First-principles data

With DFT-r2SCAN, we obtain for the point defect Ca_Hg in stannite Cu2HgGeS4 (I-42m) (1 in 4) a theoretical largest gap near E_F of 0.380 eV and a theoretical energy gap between occupied and unoccupied states of 0.380 eV. When undoped Cu2HgGeS4 (high-temperature orthorhombic, Pmn21) is measured, the band gap is 1.6 eV.